ωB97M-V//ωB97X-D3(BJ) predicts that the product complex of the gas-phase ligand exchange Rh(CH2CHCH2)3 + TiCl4 → Rh(CH2CHCH2)2Cl + Ti(CH2CHCH2)Cl3 (singlet) (remark: not checked against measurements) has a H − H(separated reactants) at 298 K of -37.2 kJ mol⁻¹. r2SCAN predicts that a Zn atom (bonded to 4 O; 3.30 Å from the defect) at interstitial H (charge +1; as a hydroxyl; nearest metals Ga at 2.5 Å, Zn at 2.6 Å, Zn at 2.9 Å, Zn at 2.9 Å and Zn at 3.0 Å) in amorphous Ga-Zn mixed oxide with a molar Ga-to-Zn ratio of 1:5 (remark: such values missed their lab check; a learned potential made the glass) has a ⁶⁷Zn quadrupole coupling constant (C_Q) of -19.1 MHz and an EFG asymmetry parameter η of 0.31. r2SCAN+rVV10 predicts that polar orthorhombic (Pca21) HfO2 with Sr on 6.25% of the cation sites and compensating vacancies on 3.12% of the O sites ((111) film, -2% biaxial strain, Hf30Sr2O62 SQS cell, homogeneous polarization switching with polar and spacer layers interchanged) (remark: this method missed its lab check; real films switch at far lower fields) has a forward intrinsic coercive field (maximum-slope estimate from the switching path) of 7.3 MV/cm and an ideal coercive field from the steepest point of the switching energy profile, backward of 4.9 MV/cm. HSE06 predicts that Pd_Al in Al8 As7 Sb1 in F-43m (site 16e of an ordered alloy, neighbours 3×As and 1×Sb, ⟨d⟩ = 2.49 Å) (remark: a charge may not be stable) has a lowest thermodynamically stable charge state of -2 e.